{"compound": "amorphous In-Ga-Zn-O (In:Ga:Zn = 2:1:1)", "system": "In atom (bonded to 6 O; 3.15 Å from the defect) at interstitial H (charge +1; as a hydroxyl; nearest metals Ga at 2.4 Å, In at 2.5 Å, Zn at 2.6 Å, In at 2.6 Å and Zn at 3.0 Å)", "method": "DFT-r2SCAN", "remark": "not checked against measurements; a learned potential made the glass; without the cell's charged background, about 0.2 eV higher per unit of positive charge; with the core hole its sign may differ", "initial-state In 1s binding-energy shift (relative to its element's mean in the defect-free film) [eV]": 0.23, "initial-state In 1s binding-energy shift (relative to the same atom without the defect) [eV]": 0.11}
{"compound": "amorphous In-Ga-Zn-O (In:Ga:Zn = 1:3:2)", "system": "In atom (bonded to 5 O; 3.31 Å from the defect) at interstitial H (charge -1; as a hydroxyl; nearest metals Zn at 2.6 Å, Ga at 2.6 Å, Ga at 2.7 Å, In at 3.3 Å and In at 3.3 Å)", "method": "DFT-r2SCAN", "remark": "not checked against measurements; a learned potential made the glass; metals trap two of the electrons, and in HSE06 such forms are almost never as stable as charge +1; without the cell's charged background, about 0.2 eV higher per unit of positive charge; with the core hole its sign may differ", "initial-state In 1s binding-energy shift (relative to its element's mean in the defect-free film) [eV]": -0.05, "initial-state In 1s binding-energy shift (relative to the same atom without the defect) [eV]": -0.13}
{"compound": "InGaZnO4 quenched into the amorphous state at 270 K ps⁻¹", "system": "In atom (bonded to 6 O; 2.67 Å from the defect) at interstitial H (charge -1; as a hydroxyl; nearest metals Zn at 2.6 Å, In at 2.7 Å, In at 2.7 Å, In at 2.7 Å and In at 2.9 Å)", "method": "DFT-r2SCAN", "remark": "not checked against measurements; a learned potential made the glass; it may ionize in a larger cell; metals trap two of the electrons, and in HSE06 such forms are almost never as stable as charge +1; without the cell's charged background, about 0.2 eV higher per unit of positive charge; with the core hole its sign may differ", "initial-state In 1s binding-energy shift (relative to its element's mean in the defect-free film) [eV]": 0.30, "initial-state In 1s binding-energy shift (relative to the same atom without the defect) [eV]": 0.58}
{"compound": "amorphous In-Ga oxide (In:Ga = 1:1)", "system": "In atom (bonded to 6 O; 2.57 Å from the defect) at interstitial H (charge +1; as a hydroxyl; nearest metals In at 2.6 Å, Ga at 2.8 Å, In at 2.8 Å, Ga at 3.0 Å and Ga at 3.0 Å)", "method": "DFT-r2SCAN", "remark": "not checked against measurements; a learned potential made the glass; without the cell's charged background, about 0.2 eV higher per unit of positive charge; with the core hole its sign may differ", "initial-state In 1s binding-energy shift (relative to its element's mean in the defect-free film) [eV]": 0.39, "initial-state In 1s binding-energy shift (relative to the same atom without the defect) [eV]": 0.44}